PBEsol predicts that a single Au adatom on Pd(100) has a closest Pd separation at the diffusion saddle point (lowest-barrier hop) of 2.56 Å, a hTS of the easiest hop (zero at the clean surface's outermost atom) of 2.08 Å, a Bader charge at the saddle point for the most favorable hop of -0.13 e and an adatom local spin magnetic moment, magnitude, by Hirshfeld analysis at the saddle of the minimum-barrier hop of 0.00 Bohr magnetons.